A Zn atom (bonded to 4 O; 3.56 Å from the defect) at interstitial H (charge +1; as a hydroxyl; nearest metals In at 2.6 Å, Zn at 2.7 Å, In at 2.8 Å, Ga at 3.0 Å and In at 3.1 Å) in a-InGaZnO4 at a low density of 5.53 g/cm³ was studied in r2SCAN (remark: not checked against measurements; a learned potential made the glass; without the cell's charged background, about 0.2 eV higher per unit of positive charge; with the core hole its sign may differ), where its initial-state Zn 1s binding energy relative to the average for zinc in the defect-free film equals 0.11 eV and its ΔE_B(Zn 1s, initial state) with respect to the same site in the defect-free cell equals -0.01 eV.
Within r2SCAN+rVV10, a short-circuited TiN(111)/ZrO2(100)/TiN(111) heterostructure with Ti-terminated TiN and with ZrO2 in the tetragonal P42/nmc phase (8 cation planes thick, clamped to the polar phase's lattice, pseudocubic indices, fourfold axis in the plane along the polar phase's long axis, rock-salt TiN strained to fit the film, abrupt single-domain model, at the narrower of its two interfaces) (remark: not checked against measurements) is found to have a density of atomic contacts across the interface between film-side O and electrode-side Ti of 22.5 per nm², a shortest contact distance between film O and electrode Ti atoms of 2.09 angstrom, a mean interfacial bond length between film O and electrode Ti of 2.17 angstrom, a density of atomic contacts across the interface between film-side Zr and electrode-side Ti of 26.3 per nm², a shortest contact distance between film Zr and electrode Ti atoms of 2.86 angstrom and a mean interfacial bond length between film Zr and electrode Ti of 3.35 angstrom.
(3-aminopropyl)triethoxysilane adsorbed on amorphous Si2N2O with 1.7 NH2, 3.4 OH and 3.4 NH per nm² (adsorbed without dissociation, 0.85/nm²) was studied in r2SCAN+rVV10 (remark: one small patch, and a learned potential made the glass; the surface is metastable, as it has a lower form), where its length of the shortest O-H···N H-bond, measured from the surface H atom to the acceptor equals 1.50 angstrom.
A vacancy of Hf next to interstitial H in HfO2 (Pca21) (in its lowest form at each charge) was studied in r2SCAN (remark: not checked against measurements), where its relaxation volume for q = -1, E_F at the VBM equals 4.6 Å³, its relaxation volume ΔV_rel of the -1 charge state, Fermi energy at the conduction band edge equals 2.8 Å³, its ∂E^f/∂ε_biax, (001) plane, tensile ε > 0, q = -1, E_F = VBM equals 3 meV/% and its strain sensitivity of the charged-state formation energy at the VBM, q = -1, uniaxial tensile stress along [100], signed per unit tensile strain equals 67 meV/%.
Within rev-vdW-DF2, the CHCHCCH* + O* → CHCCHC* + OH* step on the (10-11) surface of Ru is found to have a C–H distance in the transition state, breaking bond of 1.39 angstrom, a hydrogen-oxygen distance in the activated complex (bond being formed) of 1.32 angstrom, an absolute value of the transition-state imaginary frequency, frozen slab of 1616 cm⁻¹, a net Bader charge on the adsorbate in the activated complex of -1.54 e and a ZPVE correction to the forward barrier height of -0.14 eV.
V_O near the a-Al2O3/a-InGa3Zn2O8 interface (6.7 Å into the amorphous InGa3Zn2O8 from interface 2, total charge +1, reaction: H in the O vacancy → the vacancy + H on a nearby anion) was studied in HISS (remark: one path at one site in one model; more than one step, with one saddle converged; not checked against measurements), where its E_a (forward) equals 1.66 eV.
Within LC-ωPBE-D3(BJ)/SMD//B3LYP-D4, Ge-Te bond oxidation in an aqueous medium with H2O2 as the oxidizing agent (GeTe represented by a GeH2(OH)-TeGeH3 cluster) (reactants plus 3 explicit H2O, etchant conc. 1 M, multistep oxidative route) (remark: this method missed its lab check; the change with temperature is unreliable; B3LYP-D4 and ωB97M-V disagree, so the saddle may be misplaced) is found to have a base-10 logarithm of the per-bond Eyring rate in s⁻¹ at 80 °C and an etchant concentration of 1 mol L⁻¹ of -9.7.
Within r2SCAN, interstitial H near the interface of pseudomorphic Al0.25Ga0.75N on GaN(0001) (5.0 Å into the Al0.25Ga0.75N from interface 1, the Ga face, (0001), of GaN against Al0.25Ga0.75N, bonded to 1 Ga + 1 N at charge +1, bonded to 1 Al + 2 Ga at charge -1) (remark: one site in one model; a metastable level in HSE06; the same calculation in HSE06 missed its lab check) is found to have an E_t − E_v (0/-1), GaN of 1.45 eV.
Within ωB97X-D3(BJ), the gas-phase ligand exchange Rh(C2H4)2(acac) + BH3 → RhH(C2H4)2 + BH2OC(CH3)(CHC(CH3)(O)) (acac: acetylacetonate) is found to have a length of the new rhodium–hydrogen bond in the first reaction product of 1.50 angstrom, a Mayer's bond order for the new rhodium-hydrogen bond in the first-listed product of 0.97, a Hirshfeld partial charge on the Rh atom of the first product of 0.31 e, a B–O internuclear separation for the new bond in the second-listed product of 1.53 angstrom, a Mayer bond order of the new B-O bond in the second product of 1.58 and a net charge on B in the second product from Hirshfeld population analysis of 0.06 e.
Si (Fd-3m) (in shear on (111) along [-1-12], other stresses relaxed) was studied in PBEsol, where its Cauchy shear stress τ under 1.4% shear deformation equals 0.77 GPa, its Cauchy shear stress τ under 3.5% shear deformation equals 1.95 GPa, its Cauchy shear stress τ under 7% shear deformation equals 4.02 GPa, its Cauchy shear stress τ under 10.5% shear deformation equals 6.08 GPa, its Cauchy shear stress τ under 14% shear deformation equals 8.06 GPa and its Cauchy shear stress τ under 17.5% shear deformation equals 9.61 GPa.
wurtzite AlN with La on 33.3% of the cation sites ((0001) film at 0% biaxial strain, one quasi-random Al32La16N48 cell) was studied in r2SCAN+rVV10, where its volume/cation equals 26.68 Å³, its c/a equals 1.599, its ū (cell-averaged internal parameter) equals 0.3830 and its mean in-plane stress (tensile positive) equals 0.0 GPa.
Within r2SCAN, an In atom (bonded to 5 O at 2.06 to 2.23 Å) in a-InGaO (In:Ga = 1:2) (quenched sample no. 1, free of defects) (remark: such values missed their lab check, which had only other elements; a learned potential made the glass) is found to have a ¹¹⁵In quadrupolar coupling constant C_Q of 267 MHz and an asymmetry η_Q of the quadrupole coupling tensor of 0.52.
the ligand-exchange pathway from TiI4 + SiH2Cl2 to TiHI3 + SiHCl2I in the gas phase was studied in transition-state theory with Eckart tunneling on ωB97M-V//ωB97X-D3(BJ) (remark: not checked against measurements), where its log10 P_rxn (per collision, T = 100 °C, high-pressure limit) equals -21.3, its log10 P_rxn (per collision, T = 200 °C, high-pressure limit) equals -17.9, its log10 P_rxn (per collision, T = 300 °C, high-pressure limit) equals -15.7 and its log10 P_rxn (per collision, T = 400 °C, high-pressure limit) equals -14.1.
Within r2SCAN ΔSCF on r2SCAN+rVV10 geometries, an N atom (bonded to H, C and N, and to Ni of the surface) of intact adsorbed benzotriazole on clean (010)-oriented NiSi surface (Pnma convention, b shorter than a and c) (adsorbed at an areal density of 0.89/nm²) (remark: not checked against measurements; the thin slab distorts; the surface is metastable, as it has a lower form) is found to have a core-level N 1s binding-energy shift (relative to N bonded to H, C and N in gaseous benzotriazole, after adding the adsorbate-free surface's work function) of -1.81 eV, an initial-state part of the N 1s shift (relative to N bonded to H, C and N in gaseous benzotriazole, after adding the adsorbate-free surface's work function) of 0.91 eV and a final-state (screening) part of the N 1s shift (relative to N bonded to H, C and N in gaseous benzotriazole, after adding the adsorbate-free surface's work function) of -2.72 eV.
Within r2SCAN with HSE06 band edges, the point defect Pt_i in rock-salt magnesia (optimal growth conditions for doping, Pt at 0 eV on a chemical-potential scale where the pure element is 0) (remark: a lower state may be missing; not checked against measurements) is found to have a ΔE_f(q = +1) with the Fermi energy at the VBM of 7.74 eV, a ΔE_f(q = 0) with the Fermi energy at the VBM of 10.53 eV and a defect formation enthalpy with the Fermi energy at midgap of 10.53 eV.
antipolar orthorhombic (Pbca) Hf0.5Zr0.5O2 doped with 6.25 cat.% Sc, charge-compensated by oxygen vacancies on 1.56% of the O sites (+1% biaxial strain relative to the polar phase's (001) plane, lowest-energy orientation for this phase, one Hf15Zr15Sc2O63 SQS cell) was studied in HSE06 on r2SCAN+rVV10 geometries (remark: not checked against measurements), where its ΔE_HOMO relative to the polar Pca2_1 film, aligned at the anions equals -0.10 eV and its lowest unoccupied level relative to that of the polar Pca21 film, aligned at the anions equals 0.03 eV.